{"compound": "K3In4Bi4", "space_group": "C2/m", "method": "phonons alone in PBEsol, at 300 K", "mean free path of electrons at 300 K [nm]": 3.0}
{"compound": "Ti3WC4", "space_group": "I4/mmm", "method": "the Boltzmann equation for a metal (on r2SCAN's electron-phonon coupling, with PBEsol's spin-orbit correction)", "mean free path of electrons at 300 K [nm]": 4.9, "phonon-limited resistivity at 300 K [μΩ cm]": 28.17, "resistivity at 300 K of a square wire 8 nm wide in r2SCAN, with any correction for spin-orbit coupling [μΩ cm]": 33.1, "Drude lifetime of the electrons at 300 K in r2SCAN, with any correction for spin-orbit coupling [fs]": 6.4, "ratio of the highest to the lowest resistivity by direction in r2SCAN, with any correction for spin-orbit coupling": 1.38, "phonon-limited resistivity at 300 K along the best direction in r2SCAN, with any correction for spin-orbit coupling [μΩ cm]": 25.58}
{"compound": "Mg2Ga", "space_group": "P-62c", "method": "phonons alone in PBEsol, at 300 K", "mean free path of electrons at 300 K [nm]": 6.8}
{"compound": "Zr5Te4", "space_group": "I4/m", "method": "phonons alone in PBEsol, at 300 K", "mean free path of electrons at 300 K [nm]": 4.0}
{"compound": "Ti3NiAl2N", "space_group": "Fd-3m", "method": "phonons alone in PBEsol, at 300 K", "mean free path of electrons at 300 K [nm]": 5.1}
{"compound": "Rh7Sn", "space_group": "P4/mmm", "method": "the Boltzmann equation for a metal (on r2SCAN's electron-phonon coupling, with PBEsol's spin-orbit correction)", "mean free path of electrons at 300 K [nm]": 4.4, "phonon-limited resistivity at 300 K [μΩ cm]": 26.10, "resistivity at 300 K of a square wire 8 nm wide in r2SCAN, with any correction for spin-orbit coupling [μΩ cm]": 34.2, "Drude lifetime of the electrons at 300 K in r2SCAN, with any correction for spin-orbit coupling [fs]": 10.2, "ratio of the highest to the lowest resistivity by direction in r2SCAN, with any correction for spin-orbit coupling": 1.95, "phonon-limited resistivity at 300 K along the best direction in r2SCAN, with any correction for spin-orbit coupling [μΩ cm]": 21.86}
{"compound": "HfTi2", "space_group": "P6/mmm", "method": "phonons alone in PBEsol, at 300 K", "mean free path of electrons at 300 K [nm]": 3.5}